Simulation summary

Within r2SCAN, the nearest metal to an H on metal at an O vacancy holding two H (charge 0) in amorphous InGaZnO4 with a low mass density of 5.24 g cm⁻³ (remark: such values missed their lab check; a learned potential made the glass; some sites include a lasting rearrangement of the glass) is found to have an average magnitude of C_Q(⁷¹Ga) over 8 such Ga sites of 17.6 MHz, a lower end of the range of unsigned ⁷¹Ga quadrupole couplings C_Q at 8 such gallium sites of 12.4 MHz, a maximum magnitude of C_Q(⁷¹Ga) over 8 such Ga sites of 26.5 MHz and a 1σ width of the distribution of ⁷¹Ga quadrupolar coupling magnitudes C_Q over 8 sites where that atom is gallium of 5.2 MHz.

Within RPBE, the [010](109) symmetric tilt grain boundary in C11b-type MoSi2 (remark: not checked against measurements) is found to have a specific grain boundary energy of 1.756 J/m².

Within HSE06 on r²SCAN geometries, an In atom (bonded to 5 O; to 6 O without the defect; 3.09 Å from the defect) at an O vacancy holding two H (charge 0; as two H on metals; the missing O was bonded to 2 In and 2 Ga; nearest metals Ga at 1.7 Å, Ga at 2.2 Å, In at 2.4 Å, In at 2.4 Å and Zn at 3.6 Å) in amorphous In-Ga-Zn oxide (In:Ga:Zn = 4:2:3) (remark: such values missed their lab check, which had only other elements; a learned potential made the glass) is found to have a ¹¹⁵In nuclear quadrupole coupling constant (C_Q) of -194 MHz.

Within r2SCAN, cubic Si (No. 227) (compressive loading in the [111] direction, uniaxial stress state) is found to have a transverse strain ε_[1-10] under an applied compressive strain of 21% of 4.8 % and a transverse strain ε_[1-10] under an applied compressive strain of 22% of 5.2 %.

Within RPBE + dilute-defect thermodynamics, monoclinic AlCu (No. 12) (0.2 at.% excess Al, monoclinic angle β = 125°) (remark: the same calculation in r2SCAN missed its lab check on diffusion in compounds; a lower path may exist) is found to have an Ea = E_f + Em for diffusion along [010] mediated by Al antisite-vacancy pairs at 300 °C, effective value of 1.11 eV and an Ea = E_f + Em for diffusion along [010] mediated by Cu antisite-vacancy pairs at 300 °C, effective value of 2.90 eV.

Within r²SCAN on r²SCAN+rVV10 geometries, the reaction Si-O + H2O → Si-OH + H-O of one molecule with one Si-O bond in compacted amorphous SiO2 (single reaction site picked for a low TS: breaking bond 1.65 Å, first shell of attacked Si 4 O, first shell of leaving O 2 Si, angle at leaving atom 123°) (remark: the same calculation in r2SCAN+rVV10 missed its lab check on reaction energies; the glass is a bond-switching model) is found to have a ΔEr with respect to the isolated gas molecule and the empty glass host (exothermic if < 0) of -0.69 eV.

Within a collision-limit estimate on CCSD(T)//PBE0-D3(BJ), the gas-phase reaction Hf(CH2SiMe3)Cl3 → HfCl3 + CH2SiMe3 (remark: not checked against measurements) is found to have an upper limit of log10 k∞ (k∞ in s⁻¹) at 200 °C of -17.4, an upper limit of log10 k∞ (k∞ in s⁻¹) at 300 °C of -10.9 and an upper limit of log10 k∞ (k∞ in s⁻¹) at 400 °C of -6.3.

Within PBEsol (partly with r²SCAN force constants) + T-matrix and Boltzmann transport, substitutional N on the O site (NO) in c-In2O3 (charge state q = 0, spin S = 1/2, defect density 1×10²⁰ cm⁻³) (remark: the same calculation in r2SCAN missed its lab check; leaves out scattering by the defect's spin or reorientation) is found to have an avg. phonon-defect scattering rate (ΔM only, f = 0.5 THz) of 5e-06 ns⁻¹, an avg. phonon-defect scattering rate (ΔM only, f = 1 THz) of 7.6e-05 ns⁻¹, an avg. phonon-defect scattering rate (ΔM only, f = 1.5 THz) of 0.00037 ns⁻¹, an avg. phonon-defect scattering rate (ΔM only, f = 2 THz) of 0.0012 ns⁻¹, an avg. phonon-defect scattering rate (ΔM only, f = 3 THz) of 0.0037 ns⁻¹ and an avg. phonon-defect scattering rate (ΔM only, f = 4 THz) of 0.0047 ns⁻¹.